First-principles data

optB88-vdW//rev-vdW-DF2 gives the elementary step Ta(CH₃O)₂* + * → Ta(CH₃O)* + CH₃O* on Al-terminated Al₃Ta(110) (remark: this method puts whole depositions too far uphill) a reaction energy (each species adsorbed separately) of 0.24 eV.

HSE06-D3(BJ)//r²SCAN+rVV10 gives the reaction aniline → NHPh* + H* (by N-H scission) on hydroxylated monoclinic ZrO₂ (-111) surface with a bridging OH density of 4.5 nm⁻² (1.33 nm² supercell) (remark: not checked against measurements) a reaction energy (from the separated reactants to the adsorbed products) of -0.98 eV.

optB88-vdW//rev-vdW-DF2 gives BBB* → B2* + B* on the Al-terminated θ-CuAl₂(001) surface (remark: not checked against measurements) a reaction energy (each species adsorbed separately) of 0.13 eV.

rev-vdW-DF2 gives the reaction AlH2(Cp)* → AlH(Cp)* + H* on Al-terminated γ-TiAl(110) (remark: this method puts whole depositions too far uphill; a bond is so stretched that an adsorbate may be little more than its pieces) a reaction energy (each species adsorbed separately) of -0.31 eV.

optB88-vdW//rev-vdW-DF2 predicts that the reaction Ta(CH3OH)(CH3O)(NH)* → Ta(CH3O)(NH)* + CH3OH* on N-terminated ε-TaN(10-11) (remark: this method puts whole depositions too far uphill) has a reaction energy (each species adsorbed separately) of -0.35 eV.

rev-vdW-DF2//r²SCAN+rVV10 gives the reaction O-H* + butanal → O-(butanal·H)* on beta-Si₃N₄ (0001) with 6.0 OH and 6.0 NH groups per nm² (1.50 nm² supercell) (remark: not checked against measurements; the slab has a lower form) a reaction energy (from the separated reactants to the adsorbed products) of -0.76 eV.

rev-vdW-DF2//r²SCAN+rVV10 predicts that the reaction BuPO3H2 → O2P(OH)Bu* + H* (by O-H scission; BuPO3H2 = butylphosphonic acid) on clean W(110) surface (1.13 nm² supercell) (remark: not checked against measurements) has a reaction energy (from the separated reactants to the adsorbed products, with the surface annealed) of -3.40 eV.

HSE06-D3(BJ)//r²SCAN+rVV10 predicts that the etch step (*Si)(*SiH)2SiCl + Cl(g) → (*SiH)2SiCl2 + *Si• (Cl• breaking the Si-Si back bond) on Si(110), with one H on each top Si atom (1.25 nm² cell) (remark: not checked against measurements; without the halogen atom's spin-orbit coupling) has a reaction energy (from the separated reactants to the product) of -1.66 eV.